Computed values

r2SCAN+rVV10 gives amorphous Ge45Sb16Te39 (remark: a learned potential made the glass) a gravimetric density of 5.586 g cm⁻³, a modulus of elasticity of 32.137 GPa, an average CN of 3.110, a mean bond length ⟨d⟩ of 2.682 Å and a formation energy per atom (E_form) of 0.084 eV per atom. r2SCAN+rVV10 predicts that amorphous La63Si28Hf9 oxide (remark: a learned potential made the glass) has a gravimetric density of 5.632 g cm⁻³, a modulus of elasticity of 81.590 GPa, a cation coordination number (mean) of 6.096, a mean bond length ⟨d⟩ of 2.305 Å and a formation energy per atom (E_form) of -3.577 eV per atom. r2SCAN+rVV10 gives non-crystalline (In2O3)0.391(HfO2)0.438(Ga2O3)0.172 (remark: a learned potential made the glass) a gravimetric density of 7.281 g cm⁻³, a modulus of elasticity of 110.959 GPa, a cation coordination number (mean) of 5.539, a mean bond length ⟨d⟩ of 2.087 Å and a formation energy per atom (E_form) of -2.412 eV per atom. r2SCAN+rVV10 predicts that non-crystalline Si0.8Al0.2O0.27N1.09 (remark: a learned potential made the glass) has a specific mass of 2.97 g cm⁻³. r2SCAN+rVV10 predicts that non-crystalline La0.54Y0.24Al0.22O0.63N0.58 (remark: a learned potential made the glass) has a specific mass of 5.49 g cm⁻³. r2SCAN+rVV10 gives non-crystalline As35Se65 (at.%) (remark: a learned potential made the glass) a specific mass of 4.41 g cm⁻³. r2SCAN+rVV10 predicts that amorphous In2O3 (remark: a learned potential made the glass) has a specific mass of 6.86 g cm⁻³. r2SCAN+rVV10 predicts that non-crystalline (TiO2)0.779(Ta2O5)0.163(PbO)0.058 (remark: a learned potential made the glass) has a specific mass of 5.51 g cm⁻³. r2SCAN+rVV10 gives non-crystalline (ZnO)0.55(SiO2)0.26(SnO2)0.19 (remark: a learned potential made the glass) a gravimetric density of 4.858 g cm⁻³, a modulus of elasticity of 87.705 GPa, a cation coordination number (mean) of 4.530, a mean bond length ⟨d⟩ of 1.929 Å and a formation energy per atom (E_form) of -2.049 eV per atom. r2SCAN+rVV10 predicts that non-crystalline Ge41Se59 (at.%) (remark: a learned potential made the glass) has a gravimetric density of 4.482 g cm⁻³, a modulus of elasticity of 21.218 GPa, an average CN of 2.790, a mean bond length ⟨d⟩ of 2.423 Å and a formation energy per atom (E_form) of -0.171 eV per atom. r2SCAN+rVV10 gives amorphous Ga28Ge28Se44 (remark: a learned potential made the glass) a specific mass of 4.86 g cm⁻³. r2SCAN+rVV10 gives non-crystalline Ga5As30Sb15Se50 (at.%) (remark: a learned potential made the glass) a specific mass of 4.82 g cm⁻³.